r2SCAN+rVV10 predicts that In2PrTlI6 (R3) has an energy separation ΔE to the next valence band of 0.35 eV.